Calculated properties

Crystal	Symmetry	Case	Theory	Remark	Result
(1 0 1)-oriented AlO4V2 surface	I41/amd	outermost layer a half-occupied layer of V, subsurface Al	r2SCAN meta-GGA	-	tensile surface stress averaged over directions -1.1 N/m
(1 0 0)-oriented Br3CdRb surface	Pnma	outermost layer Br, subsurface Rb	r²SCAN+rVV10	-	outer atoms move out from slab middle (Br) -0.05 Å
GaO5SrTa	C2/c	La_Sr defect	r²SCAN with HSE06 band edges	further charges may be stable	unpaired electrons (charge +1) 0.00; unpaired electrons (charge 0) 1
CrN3Sr2	P-1	P_N defect, Wyckoff position 2i (0.13, 0.35, 0.74)	r²SCAN with HSE06 band edges	-	emission width at 300 K (hole capture at charge -1) 0.37 eV